Computed values

CuMg₂Zn₃ (R3̄m) was studied in r2SCAN, where its density equals 5.56 g/cc, its formation energy with respect to competing phases equals -11 meV/atom, its crystal binding energy relative to isolated atoms equals 2.15 eV per atom and its DOS at EF equals 0.22 per eV per atom.